DFT results

Cs2NaMoBr6 [Fm-3m]
functional: r2SCAN+U+rVV10
magnetic moment: 0.0 μB per atom

Chevrel-type CdMo6Se8
functional: r2SCAN
reflectance (450 nm): 39 %
reflectance (550 nm): 45 %
reflectance (633 nm): 43 %
reflectance (650 nm): 42 %

VNiAs [Pnma]
functional: r2SCAN
bulk modulus: 153 GPa

potassium hexafluoroniobate [P42/mcm]
functional: HSE06
theoretical least direct gap: 7.61 eV
theoretical band gap with spin-orbit coupling: 7.56 eV

CaAg2Sb2 [Cmcm]
functional: r2SCAN
states at Fermi level with spin-orbit coupling: 0.36 per eV per atom

Mn3SbTe3 [P63/m]
functional: r2SCAN+rVV10
sizes of spin moments (with spin-orbit coupling, Mn): 3.95 μB
sizes of spin moments (with spin-orbit coupling, Sb): 0.34 μB

LaYPt4 [F-43m]
functional: r2SCAN
reflectance (450 nm): 53 %
reflectance (550 nm): 62 %
reflectance (633 nm): 60 %
reflectance (650 nm): 59 %

Sr2Mg6Al3 [P-62m]
functional: r2SCAN
interband ε2 (3 eV): 9.7
interband ε2 (5 eV): 2.1